Relaxed structures from a DFT study of the reaction NH3 → NH2* + H* (dissociative adsorption) on bare α-quartz SiO2(0001), closed by siloxane bridges

They can include metastable forms, forms that only their symmetry keeps from distorting, and reference structures, such as a clean host or a free molecule. Many lattices were held, and may come from another functional. Learned potentials proposed many of the starting structures, and made any amorphous part.

A slab (17 H, 1 N, 77 O and 35 Si atoms), relaxed in r2SCAN+rVV10 with the first 56 atoms held:
130
Lattice="12.8783 0 0 -6.4392 11.153 0 0 0 25" pbc="T T F"
O 4.898 0.035 6
H 0.004 0.703 6.009
O 0.299 1.628 6
H 8.283 2.296 6.009
O 8.578 3.221 6
H 3.683 3.89 6.009
O 3.978 4.815 6
H -0.916 5.483 6.009
O -0.621 6.408 6
H 7.363 7.076 6.009
O 7.658 8.001 6
H 2.764 8.669 6.009
O 3.058 9.595 6
H -1.836 10.263 6.009
H 6.634 0.006 6.192
H 2.035 1.599 6.192
H 10.314 3.192 6.192
H 5.714 4.786 6.192
H 1.115 6.379 6.192
H -3.484 7.972 6.192
H 4.794 9.565 6.192
O 7.541 0.274 6.441
O 2.942 1.867 6.441
O -1.658 3.46 6.441
O 6.621 5.053 6.441
O 2.022 6.647 6.441
O -2.578 8.24 6.441
O 5.701 9.833 6.441
Si 4.106 0.968 7.098
Si -0.493 2.562 7.098
Si 7.786 4.155 7.098
Si 3.187 5.748 7.098
Si -1.413 7.341 7.098
Si 6.866 8.935 7.098
Si 2.267 10.528 7.098
O 9.677 0.513 7.697
O 5.077 2.107 7.697
O 0.478 3.7 7.697
O 8.757 5.293 7.697
O 4.157 6.887 7.697
O -0.442 8.48 7.697
O -5.042 10.073 7.697
O -0.869 1.538 8.291
O 7.41 3.131 8.291
O 2.81 4.724 8.291
O -1.789 6.317 8.291
O 6.49 7.911 8.291
O 1.891 9.504 8.291
O -2.709 11.097 8.291
Si 10.744 0.739 8.89
Si 6.144 2.333 8.89
Si 1.545 3.926 8.89
Si -3.054 5.519 8.89
Si 5.225 7.113 8.89
Si 0.625 8.706 8.89
Si -3.974 10.299 8.89
O 4.7 10.436 9.45
O 6.547 0.879 9.454
O 1.946 2.471 9.451
O 10.224 4.065 9.455
O 5.626 5.657 9.45
O 1.025 7.251 9.454
O -3.569 8.846 9.452
O 10.157 1.572 10.137
O 5.549 3.164 10.132
O 0.959 4.76 10.137
O -3.646 6.355 10.134
O 4.635 7.944 10.136
O 0.036 9.539 10.136
O -4.565 11.132 10.135
Si 1.863 1.482 10.715
Si 10.141 3.075 10.719
Si 5.54 4.666 10.713
Si 0.944 6.262 10.718
Si -3.656 7.857 10.717
Si 4.621 9.447 10.715
Si 0.024 11.041 10.717
O 7.708 0.244 11.687
O 0.55 1.59 11.664
O 3.108 1.839 11.684
O 8.829 3.179 11.668
O -1.492 3.434 11.687
O 4.221 4.775 11.656
O 6.781 5.017 11.685
O -0.369 6.366 11.668
O 2.187 6.625 11.688
O 7.91 7.975 11.663
O -2.41 8.21 11.686
O 3.309 9.549 11.667
O 5.865 9.815 11.68
O -1.289 11.149 11.665
Si 7.833 0.32 13.303
Si 0.51 1.436 13.29
Si 3.235 1.913 13.299
Si 8.785 3.028 13.294
Si -1.369 3.506 13.303
Si 4.186 4.622 13.28
Si 6.915 5.1 13.302
Si -0.413 6.214 13.294
Si 2.311 6.693 13.303
Si 7.871 7.806 13.29
Si -2.288 8.286 13.303
Si 3.269 9.4 13.292
Si 5.995 9.882 13.294
Si -1.331 10.993 13.291
O 8.864 1.475 13.709
O 4.267 3.071 13.7
O -0.335 4.662 13.709
O 7.961 6.25 13.674
O 3.345 7.848 13.715
O -1.254 9.442 13.705
O -5.852 11.036 13.704
O 6.516 8.46 13.84
O 3.762 0.497 13.852
O 6.379 0.599 13.934
O -0.838 2.089 13.852
O 1.781 2.194 13.932
O 7.435 3.68 13.852
O 10.057 3.784 13.935
O 2.841 5.276 13.851
O 5.455 5.386 13.921
O -1.759 6.87 13.854
O 0.859 6.972 13.937
O -3.741 8.571 13.932
O 1.922 10.055 13.854
O 4.542 10.156 13.933
H 5.648 7.198 15.755
N 6.185 6.812 16.525
H 5.647 6.029 16.882
H 6.191 7.514 17.258

A slab (17 H, 1 N, 77 O and 35 Si atoms), relaxed in r2SCAN+rVV10 with the first 56 atoms held:
130
Lattice="12.8783 0 0 -6.4392 11.153 0 0 0 25" pbc="T T F"
O 4.898 0.035 6
H 0.004 0.703 6.009
O 0.299 1.628 6
H 8.283 2.296 6.009
O 8.578 3.221 6
H 3.683 3.89 6.009
O 3.978 4.815 6
H -0.916 5.483 6.009
O -0.621 6.408 6
H 7.363 7.076 6.009
O 7.658 8.001 6
H 2.764 8.669 6.009
O 3.058 9.595 6
H -1.836 10.263 6.009
H 6.634 0.006 6.192
H 2.035 1.599 6.192
H 10.314 3.192 6.192
H 5.714 4.786 6.192
H 1.115 6.379 6.192
H -3.484 7.972 6.192
H 4.794 9.565 6.192
O 7.541 0.274 6.441
O 2.942 1.867 6.441
O -1.658 3.46 6.441
O 6.621 5.053 6.441
O 2.022 6.647 6.441
O -2.578 8.24 6.441
O 5.701 9.833 6.441
Si 4.106 0.968 7.098
Si -0.493 2.562 7.098
Si 7.786 4.155 7.098
Si 3.187 5.748 7.098
Si -1.413 7.341 7.098
Si 6.866 8.935 7.098
Si 2.267 10.528 7.098
O 9.677 0.513 7.697
O 5.077 2.107 7.697
O 0.478 3.7 7.697
O 8.757 5.293 7.697
O 4.157 6.887 7.697
O -0.442 8.48 7.697
O -5.042 10.073 7.697
O -0.869 1.538 8.291
O 7.41 3.131 8.291
O 2.81 4.724 8.291
O -1.789 6.317 8.291
O 6.49 7.911 8.291
O 1.891 9.504 8.291
O -2.709 11.097 8.291
Si 10.744 0.739 8.89
Si 6.144 2.333 8.89
Si 1.545 3.926 8.89
Si -3.054 5.519 8.89
Si 5.225 7.113 8.89
Si 0.625 8.706 8.89
Si -3.974 10.299 8.89
O 6.541 0.875 9.449
O 10.229 4.065 9.449
O -3.562 8.844 9.44
O 1.939 2.469 9.453
O 5.632 5.664 9.466
O 1.02 7.249 9.451
O 4.701 10.438 9.455
O 10.154 1.572 10.135
O 5.562 3.17 10.136
O 0.957 4.759 10.137
O -3.647 6.352 10.134
O 4.63 7.948 10.133
O 0.031 9.536 10.135
O -4.565 11.128 10.137
Si 1.857 1.479 10.717
Si 10.139 3.076 10.713
Si 5.546 4.67 10.731
Si 0.937 6.261 10.716
Si -3.656 7.858 10.704
Si 4.616 9.447 10.717
Si 0.017 11.039 10.712
O 7.903 7.989 11.639
O 7.702 0.239 11.68
O 0.543 1.582 11.666
O 3.1 1.839 11.686
O 8.821 3.184 11.652
O -1.498 3.433 11.686
O 4.207 4.769 11.651
O 6.762 5.021 11.73
O -0.378 6.36 11.666
O 2.176 6.634 11.686
O -2.413 8.21 11.679
O 3.305 9.548 11.671
O 5.857 9.813 11.689
O -1.296 11.149 11.662
Si 7.829 0.318 13.295
Si 0.5 1.432 13.292
Si 3.226 1.917 13.301
Si 8.769 3.026 13.276
Si -1.382 3.504 13.302
Si 4.17 4.626 13.276
Si -0.426 6.213 13.291
Si 2.297 6.693 13.302
Si 7.864 7.809 13.26
Si -2.295 8.29 13.293
Si 3.261 9.395 13.295
Si 5.985 9.876 13.303
Si -1.336 10.997 13.287
Si 6.898 5.1 13.362
O 8.867 1.472 13.688
O 4.255 3.076 13.705
O -0.355 4.663 13.715
O 7.965 6.26 13.657
O 3.33 7.844 13.719
O -1.263 9.445 13.703
O -5.865 11.034 13.715
O 7.416 3.653 13.842
O 2.815 5.268 13.84
O 6.517 8.454 13.842
O 3.758 0.501 13.853
O 6.376 0.599 13.928
O -0.848 2.089 13.853
O 1.771 2.19 13.934
O 10.04 3.783 13.928
O 5.421 5.402 13.929
O -1.772 6.873 13.852
O 0.843 6.973 13.936
O -3.751 8.574 13.916
O 1.914 10.055 13.853
O 4.533 10.149 13.942
N 7.14 5.443 16.319
H 6.597 6.292 16.444
H 8.085 5.65 16.626
H 6.761 4.76 16.966

A slab (17 H, 1 N, 77 O and 35 Si atoms), relaxed in r2SCAN+rVV10 with the first 56 atoms held:
130
Lattice="12.8783 0 0 -6.4392 11.153 0 0 0 25" pbc="T T F"
O 4.898 0.035 6
H 0.004 0.703 6.009
O 0.299 1.628 6
H 8.283 2.296 6.009
O 8.578 3.222 6
H 3.683 3.89 6.009
O 3.978 4.815 6
H -0.916 5.483 6.009
O -0.621 6.408 6
H 7.363 7.076 6.009
O 7.658 8.001 6
H 2.764 8.669 6.009
O 3.058 9.595 6
H -1.836 10.263 6.009
H 6.634 0.006 6.192
H 2.035 1.599 6.192
H 10.314 3.192 6.192
H 5.714 4.786 6.192
H 1.115 6.379 6.192
H -3.484 7.972 6.192
H 4.794 9.565 6.192
O 7.541 0.274 6.441
O 2.942 1.867 6.441
O -1.658 3.46 6.441
O 6.621 5.054 6.441
O 2.022 6.647 6.441
O -2.578 8.24 6.441
O 5.701 9.833 6.441
Si 4.106 0.968 7.098
Si -0.493 2.562 7.098
Si 7.786 4.155 7.098
Si 3.186 5.748 7.098
Si -1.413 7.342 7.098
Si 6.866 8.935 7.098
Si 2.267 10.528 7.098
O 9.677 0.514 7.697
O 5.077 2.107 7.697
O 0.478 3.7 7.697
O 8.757 5.293 7.697
O 4.157 6.887 7.697
O -0.442 8.48 7.697
O -5.042 10.073 7.697
O -0.869 1.538 8.291
O 7.41 3.131 8.291
O 2.81 4.724 8.291
O -1.789 6.317 8.291
O 6.49 7.911 8.291
O 1.891 9.504 8.291
O -2.709 11.097 8.291
Si 10.744 0.739 8.89
Si 6.144 2.333 8.89
Si 1.545 3.926 8.89
Si -3.054 5.519 8.89
Si 5.224 7.113 8.89
Si 0.625 8.706 8.89
Si -3.974 10.299 8.89
O 6.541 0.876 9.45
O 10.23 4.064 9.448
O -3.562 8.843 9.439
O 1.939 2.469 9.454
O 5.631 5.665 9.468
O 1.019 7.25 9.452
O 4.7 10.437 9.454
O 10.156 1.572 10.136
O 5.563 3.17 10.137
O 0.956 4.758 10.138
O -3.645 6.351 10.136
O 4.629 7.949 10.133
O 0.03 9.537 10.135
O -4.564 11.128 10.138
Si 1.856 1.479 10.717
Si 10.139 3.076 10.711
Si 5.545 4.671 10.733
Si 0.936 6.261 10.717
Si -3.656 7.857 10.705
Si 4.616 9.448 10.718
Si 0.016 11.039 10.713
O 8.82 3.183 11.648
O 7.903 7.989 11.639
O 7.701 0.237 11.682
O 0.541 1.582 11.666
O 3.099 1.837 11.688
O -1.5 3.434 11.688
O 4.205 4.767 11.653
O 6.759 5.022 11.734
O -0.379 6.359 11.666
O 2.175 6.634 11.687
O -2.413 8.212 11.678
O 3.304 9.548 11.671
O 5.857 9.815 11.688
O -1.297 11.15 11.663
Si 7.829 0.315 13.296
Si 0.497 1.433 13.292
Si 3.224 1.916 13.303
Si 8.766 3.023 13.271
Si -1.386 3.506 13.303
Si 4.169 4.626 13.278
Si -0.428 6.213 13.291
Si 2.295 6.692 13.303
Si 7.863 7.807 13.261
Si -2.296 8.291 13.293
Si 3.26 9.393 13.296
Si 5.985 9.875 13.303
Si -1.337 10.998 13.288
Si 6.895 5.1 13.367
O 8.866 1.471 13.688
O 4.251 3.075 13.707
O -0.359 4.664 13.718
O 7.967 6.258 13.655
O 3.328 7.843 13.719
O -1.263 9.446 13.702
O -5.867 11.035 13.715
O 7.411 3.647 13.835
O 2.811 5.267 13.84
O 6.516 8.453 13.839
O 3.757 0.501 13.856
O 6.376 0.599 13.931
O -0.851 2.09 13.853
O 1.768 2.19 13.936
O 10.034 3.782 13.928
O 5.419 5.4 13.934
O -1.773 6.874 13.851
O 0.841 6.972 13.935
O -3.752 8.574 13.916
O 1.915 10.054 13.856
O 4.533 10.146 13.943
N 7.294 5.241 16.287
H 8.303 5.203 16.394
H 6.913 4.451 16.797
H 6.98 6.079 16.767

A slab (17 H, 1 N, 77 O and 35 Si atoms), relaxed in r2SCAN+rVV10 with the first 56 atoms held:
130
Lattice="12.8783 0 0 -6.4392 11.153 0 0 0 25" pbc="T T F"
O 4.898 0.035 6
H 0.004 0.703 6.009
O 0.299 1.628 6
H 8.283 2.296 6.009
O 8.578 3.221 6
H 3.683 3.89 6.009
O 3.978 4.815 6
H -0.916 5.483 6.009
O -0.621 6.408 6
H 7.363 7.076 6.009
O 7.658 8.001 6
H 2.764 8.669 6.009
O 3.058 9.595 6
H -1.836 10.263 6.009
H 6.634 0.006 6.192
H 2.035 1.599 6.192
H 10.314 3.192 6.192
H 5.714 4.786 6.192
H 1.115 6.379 6.192
H -3.484 7.972 6.192
H 4.794 9.565 6.192
O 7.541 0.274 6.441
O 2.942 1.867 6.441
O -1.658 3.46 6.441
O 6.621 5.053 6.441
O 2.022 6.647 6.441
O -2.578 8.24 6.441
O 5.701 9.833 6.441
Si 4.106 0.968 7.098
Si -0.493 2.562 7.098
Si 7.786 4.155 7.098
Si 3.187 5.748 7.098
Si -1.413 7.341 7.098
Si 6.866 8.935 7.098
Si 2.267 10.528 7.098
O 9.677 0.513 7.697
O 5.077 2.107 7.697
O 0.478 3.7 7.697
O 8.757 5.293 7.697
O 4.157 6.887 7.697
O -0.442 8.48 7.697
O -5.042 10.073 7.697
O -0.869 1.538 8.291
O 7.41 3.131 8.291
O 2.81 4.724 8.291
O -1.789 6.317 8.291
O 6.49 7.911 8.291
O 1.891 9.504 8.291
O -2.709 11.097 8.291
Si 10.744 0.739 8.89
Si 6.144 2.333 8.89
Si 1.545 3.926 8.89
Si -3.054 5.519 8.89
Si 5.225 7.113 8.89
Si 0.625 8.706 8.89
Si -3.974 10.299 8.89
O 10.184 4.048 9.411
O 4.718 10.438 9.443
O 6.545 0.88 9.453
O 1.945 2.472 9.464
O 5.641 5.664 9.457
O 0.989 7.249 9.483
O -3.545 8.861 9.469
O 10.152 1.572 10.137
O 5.544 3.165 10.129
O 0.975 4.752 10.142
O -3.631 6.36 10.135
O 4.628 7.945 10.131
O 0.057 9.551 10.14
O -4.583 11.136 10.135
Si 1.882 1.478 10.724
Si 10.265 3.089 10.702
Si 5.57 4.665 10.714
Si 0.943 6.247 10.744
Si -3.615 7.857 10.724
Si 4.633 9.448 10.707
Si 0.048 11.052 10.724
H -0.47 2.931 11.36
O -1.277 3.447 11.502
O 7.736 0.289 11.679
O 0.563 1.657 11.686
O 3.12 1.807 11.701
O 4.267 4.79 11.673
O 6.838 4.976 11.668
O -0.345 6.271 11.726
O 2.206 6.614 11.687
O 7.951 7.987 11.669
O -2.359 8.181 11.693
O 3.327 9.571 11.659
O 5.889 9.794 11.666
O -1.258 11.147 11.685
O 9.087 3.309 11.786
Si 7.882 0.358 13.295
Si 0.503 1.485 13.333
Si 3.263 1.902 13.315
Si 4.242 4.623 13.295
Si 6.992 5.062 13.282
Si 2.339 6.695 13.303
Si 7.915 7.811 13.29
Si -2.228 8.258 13.312
Si 3.294 9.415 13.284
Si 6.03 9.886 13.278
Si -1.285 10.989 13.31
Si 8.977 3.055 13.383
Si -0.386 6.127 13.352
O -5.823 11.062 13.647
O 8.955 1.474 13.703
O 4.293 3.065 13.697
O 7.99 6.254 13.677
O 3.363 7.863 13.698
O -1.21 9.433 13.714
O 7.562 3.673 13.846
O 1.953 10.081 13.842
O 3.805 0.494 13.876
O 6.425 0.613 13.938
O -0.267 4.621 13.877
O 2.906 5.294 13.866
O 5.539 5.337 13.929
O -1.722 6.841 13.884
O 0.887 6.948 13.941
O 6.575 8.484 13.853
O -3.685 8.554 13.937
O 4.578 10.161 13.92
O -0.815 2.084 13.983
O 1.811 2.204 13.952
O 10.115 3.763 14.257
Si -1.211 3.538 14.621
N -1.021 3.677 16.282
H -0.112 3.755 16.709
H -1.708 3.306 16.918

A slab (17 H, 1 N, 77 O and 35 Si atoms), relaxed in r2SCAN+rVV10 with the first 56 atoms held:
130
Lattice="12.8783 0 0 -6.4392 11.153 0 0 0 25" pbc="T T F"
O 4.898 0.035 6
H 0.004 0.703 6.009
O 0.299 1.628 6
H 8.283 2.296 6.009
O 8.578 3.221 6
H 3.683 3.89 6.009
O 3.978 4.815 6
H -0.916 5.483 6.009
O -0.621 6.408 6
H 7.363 7.076 6.009
O 7.658 8.001 6
H 2.764 8.669 6.009
O 3.058 9.595 6
H -1.836 10.263 6.009
H 6.634 0.006 6.192
H 2.035 1.599 6.192
H 10.314 3.192 6.192
H 5.714 4.786 6.192
H 1.115 6.379 6.192
H -3.484 7.972 6.192
H 4.794 9.565 6.192
O 7.541 0.274 6.441
O 2.942 1.867 6.441
O -1.658 3.46 6.441
O 6.621 5.053 6.441
O 2.022 6.647 6.441
O -2.578 8.24 6.441
O 5.701 9.833 6.441
Si 4.106 0.968 7.098
Si -0.493 2.562 7.098
Si 7.786 4.155 7.098
Si 3.187 5.748 7.098
Si -1.413 7.341 7.098
Si 6.866 8.935 7.098
Si 2.267 10.528 7.098
O 9.677 0.513 7.697
O 5.077 2.107 7.697
O 0.478 3.7 7.697
O 8.757 5.293 7.697
O 4.157 6.887 7.697
O -0.442 8.48 7.697
O -5.042 10.073 7.697
O -0.869 1.538 8.291
O 7.41 3.131 8.291
O 2.81 4.724 8.291
O -1.789 6.317 8.291
O 6.49 7.911 8.291
O 1.891 9.504 8.291
O -2.709 11.097 8.291
Si 10.744 0.739 8.89
Si 6.144 2.333 8.89
Si 1.545 3.926 8.89
Si -3.054 5.519 8.89
Si 5.225 7.113 8.89
Si 0.625 8.706 8.89
Si -3.974 10.299 8.89
O 10.185 4.049 9.412
O 4.716 10.437 9.442
O 6.547 0.881 9.451
O 1.942 2.47 9.461
O 5.643 5.666 9.459
O 0.98 7.248 9.487
O -3.543 8.86 9.466
O 10.159 1.574 10.139
O 5.542 3.165 10.128
O 0.978 4.751 10.143
O -3.63 6.361 10.135
O 4.625 7.945 10.13
O 0.059 9.553 10.14
O -4.579 11.133 10.136
Si 1.881 1.477 10.721
Si 10.273 3.091 10.704
Si 5.571 4.665 10.715
Si 0.938 6.245 10.748
Si -3.616 7.858 10.722
Si 4.63 9.448 10.706
Si 0.049 11.054 10.724
H -0.465 2.922 11.355
O -1.262 3.453 11.494
O 5.18 -0.001 11.682
O 7.735 0.294 11.679
O 0.559 1.642 11.68
O 3.117 1.814 11.698
O 4.268 4.794 11.674
O 6.84 4.969 11.669
O -0.349 6.258 11.735
O 2.2 6.618 11.689
O 7.948 7.988 11.664
O -2.36 8.182 11.692
O 3.323 9.572 11.658
O 5.885 9.793 11.665
O 9.099 3.311 11.791
Si 7.881 0.365 13.295
Si 0.499 1.47 13.326
Si 3.254 1.908 13.313
Si 4.242 4.627 13.297
Si 6.997 5.059 13.283
Si 2.335 6.699 13.305
Si 7.911 7.811 13.286
Si -2.234 8.27 13.31
Si 3.289 9.42 13.283
Si 6.026 9.879 13.278
Si -1.288 10.999 13.307
Si 8.991 3.058 13.389
Si -0.395 6.134 13.36
O -5.821 11.049 13.649
O 8.958 1.475 13.706
O 4.284 3.069 13.699
O 7.994 6.254 13.672
O 3.357 7.869 13.7
O -1.215 9.443 13.713
O 6.566 8.475 13.849
O 1.948 10.086 13.841
O 3.8 0.501 13.872
O 6.422 0.622 13.936
O 1.798 2.204 13.941
O 7.575 3.677 13.852
O -0.286 4.645 13.929
O 2.906 5.3 13.868
O 5.544 5.334 13.93
O -1.726 6.857 13.891
O 0.883 6.953 13.943
O -3.693 8.562 13.933
O 4.576 10.162 13.919
O -0.839 2.057 13.95
O 10.137 3.758 14.258
Si -1.189 3.5 14.626
N -0.839 3.491 16.265
H -0.432 4.291 16.72
H -1.248 2.843 16.918

A slab (17 H, 1 N, 77 O and 35 Si atoms), relaxed in r2SCAN+rVV10 with the first 56 atoms held:
130
Lattice="12.8783 0 0 -6.4392 11.153 0 0 0 25" pbc="T T F"
O 4.898 0.035 6
H 0.004 0.703 6.009
O 0.299 1.628 6
H 8.283 2.296 6.009
O 8.578 3.221 6
H 3.683 3.89 6.009
O 3.978 4.815 6
H -0.916 5.483 6.009
O -0.621 6.408 6
H 7.363 7.076 6.009
O 7.658 8.001 6
H 2.764 8.669 6.009
O 3.058 9.595 6
H -1.836 10.263 6.009
H 6.634 0.006 6.192
H 2.035 1.599 6.192
H 10.314 3.192 6.192
H 5.714 4.786 6.192
H 1.115 6.379 6.192
H -3.484 7.972 6.192
H 4.794 9.565 6.192
O 7.541 0.274 6.441
O 2.942 1.867 6.441
O -1.658 3.46 6.441
O 6.621 5.053 6.441
O 2.022 6.647 6.441
O -2.578 8.24 6.441
O 5.701 9.833 6.441
Si 4.106 0.968 7.098
Si -0.493 2.562 7.098
Si 7.786 4.155 7.098
Si 3.187 5.748 7.098
Si -1.413 7.341 7.098
Si 6.866 8.935 7.098
Si 2.267 10.528 7.098
O 9.677 0.513 7.697
O 5.077 2.107 7.697
O 0.478 3.7 7.697
O 8.757 5.293 7.697
O 4.157 6.887 7.697
O -0.442 8.48 7.697
O -5.042 10.073 7.697
O -0.869 1.538 8.291
O 7.41 3.131 8.291
O 2.81 4.724 8.291
O -1.789 6.317 8.291
O 6.49 7.911 8.291
O 1.891 9.504 8.291
O -2.709 11.097 8.291
Si 10.744 0.739 8.89
Si 6.144 2.333 8.89
Si 1.545 3.926 8.89
Si -3.054 5.519 8.89
Si 5.225 7.113 8.89
Si 0.625 8.706 8.89
Si -3.974 10.299 8.89
O 10.181 4.048 9.413
O 4.717 10.437 9.443
O 6.546 0.88 9.452
O 1.943 2.471 9.463
O 5.642 5.665 9.458
O 0.988 7.249 9.484
O -3.543 8.861 9.467
O 10.155 1.573 10.139
O 5.541 3.164 10.128
O 0.979 4.753 10.143
O -3.631 6.361 10.134
O 4.628 7.945 10.131
O 0.058 9.552 10.14
O -4.58 11.135 10.136
Si 1.883 1.478 10.723
Si 10.274 3.09 10.704
Si 5.571 4.664 10.714
Si 0.943 6.247 10.745
Si -3.615 7.858 10.723
Si 4.633 9.448 10.707
Si 0.049 11.053 10.724
H -0.463 2.917 11.359
O -1.26 3.452 11.487
O 7.735 0.29 11.679
O 0.563 1.65 11.686
O 3.119 1.811 11.7
O 4.268 4.791 11.673
O 6.841 4.967 11.667
O -0.345 6.271 11.728
O 2.206 6.615 11.688
O 7.95 7.988 11.666
O -2.359 8.18 11.692
O 3.325 9.571 11.658
O 5.887 9.794 11.666
O -1.258 11.148 11.683
O 9.105 3.313 11.798
Si 7.881 0.358 13.295
Si 0.502 1.48 13.332
Si 3.261 1.903 13.315
Si 4.244 4.623 13.296
Si 6.997 5.058 13.281
Si 2.34 6.695 13.304
Si 7.914 7.811 13.287
Si -2.229 8.26 13.311
Si 3.293 9.416 13.283
Si 6.028 9.883 13.279
Si -1.286 10.991 13.309
Si 8.986 3.052 13.393
Si -0.386 6.129 13.353
O 8.956 1.47 13.706
O 4.291 3.065 13.699
O 7.993 6.253 13.671
O 3.363 7.864 13.699
O -1.211 9.434 13.713
O -5.824 11.058 13.65
O 1.95 10.08 13.841
O 3.802 0.495 13.874
O 6.424 0.614 13.938
O 7.569 3.673 13.85
O -0.268 4.624 13.881
O 2.909 5.295 13.867
O 5.544 5.334 13.929
O -1.722 6.844 13.884
O 0.888 6.947 13.943
O 6.572 8.48 13.851
O -3.687 8.554 13.935
O 4.577 10.161 13.92
O -0.821 2.081 13.971
O 1.808 2.203 13.95
O 10.12 3.751 14.281
Si -1.201 3.532 14.626
N -0.968 3.667 16.282
H -0.058 3.855 16.669
H -1.586 3.236 16.95

A slab (17 H, 1 N, 77 O and 35 Si atoms), relaxed in r2SCAN+rVV10 with the first 56 atoms held:
130
Lattice="12.8783 0 0 -6.4392 11.153 0 0 0 25" pbc="T T F"
O 4.898 0.035 6
H 0.004 0.703 6.009
O 0.299 1.628 6
H 8.283 2.296 6.009
O 8.578 3.221 6
H 3.683 3.89 6.009
O 3.978 4.815 6
H -0.916 5.483 6.009
O -0.621 6.408 6
H 7.363 7.076 6.009
O 7.658 8.001 6
H 2.764 8.669 6.009
O 3.058 9.595 6
H -1.836 10.263 6.009
H 6.634 0.006 6.192
H 2.035 1.599 6.192
H 10.314 3.192 6.192
H 5.714 4.786 6.192
H 1.115 6.379 6.192
H -3.484 7.972 6.192
H 4.794 9.565 6.192
O 7.541 0.274 6.441
O 2.942 1.867 6.441
O -1.658 3.46 6.441
O 6.621 5.053 6.441
O 2.022 6.647 6.441
O -2.578 8.24 6.441
O 5.701 9.833 6.441
Si 4.106 0.968 7.098
Si -0.493 2.562 7.098
Si 7.786 4.155 7.098
Si 3.187 5.748 7.098
Si -1.413 7.341 7.098
Si 6.866 8.935 7.098
Si 2.267 10.528 7.098
O 9.677 0.513 7.697
O 5.077 2.107 7.697
O 0.478 3.7 7.697
O 8.757 5.293 7.697
O 4.157 6.887 7.697
O -0.442 8.48 7.697
O -5.042 10.073 7.697
O -0.869 1.538 8.291
O 7.41 3.131 8.291
O 2.81 4.724 8.291
O -1.789 6.317 8.291
O 6.49 7.911 8.291
O 1.891 9.504 8.291
O -2.709 11.097 8.291
Si 10.744 0.739 8.89
Si 6.144 2.333 8.89
Si 1.545 3.926 8.89
Si -3.054 5.519 8.89
Si 5.225 7.113 8.89
Si 0.625 8.706 8.89
Si -3.974 10.299 8.89
O 10.232 4.065 9.448
O -3.563 8.844 9.441
O 6.54 0.875 9.45
O 1.938 2.47 9.455
O 5.631 5.665 9.469
O 1.018 7.249 9.453
O 4.699 10.438 9.455
O 10.156 1.572 10.136
O 5.564 3.17 10.138
O 0.955 4.758 10.137
O -3.645 6.351 10.135
O 4.629 7.949 10.132
O 0.028 9.536 10.134
O -4.565 11.128 10.138
Si 1.855 1.478 10.718
Si 10.14 3.076 10.71
Si 5.545 4.671 10.735
Si 0.934 6.261 10.717
Si -3.656 7.857 10.706
Si 4.616 9.447 10.718
Si 0.015 11.038 10.712
O 8.819 3.183 11.645
O 7.903 7.987 11.64
O 7.701 0.234 11.681
O 0.541 1.581 11.668
O 3.097 1.837 11.689
O -1.5 3.434 11.689
O 4.205 4.765 11.653
O 6.757 5.025 11.738
O -0.38 6.357 11.668
O 2.173 6.635 11.687
O -2.413 8.211 11.679
O 3.305 9.546 11.673
O 5.857 9.816 11.688
O -1.297 11.149 11.664
Si 7.829 0.313 13.295
Si 0.496 1.432 13.294
Si 3.223 1.916 13.304
Si 8.765 3.021 13.267
Si -1.387 3.505 13.305
Si 4.167 4.625 13.278
Si -0.43 6.213 13.293
Si 2.293 6.691 13.303
Si 7.862 7.805 13.262
Si -2.297 8.292 13.294
Si 3.261 9.391 13.297
Si 5.984 9.874 13.303
Si -1.337 10.998 13.289
Si 6.893 5.099 13.373
O 8.867 1.469 13.685
O 4.249 3.075 13.71
O -0.364 4.665 13.725
O 7.966 6.256 13.658
O 3.327 7.841 13.721
O -1.265 9.446 13.706
O -5.87 11.035 13.719
O 7.407 3.641 13.829
O 2.808 5.264 13.838
O 6.515 8.452 13.839
O 3.759 0.502 13.858
O 6.377 0.597 13.932
O -0.851 2.091 13.856
O 1.768 2.187 13.939
O 10.031 3.78 13.928
O 5.416 5.399 13.938
O -1.774 6.876 13.855
O 0.84 6.971 13.938
O -3.754 8.574 13.917
O 1.915 10.052 13.857
O 4.532 10.143 13.945
N 7.268 5.196 16.273
H 8.269 5.136 16.436
H 6.847 4.391 16.724
H 6.937 6.018 16.766
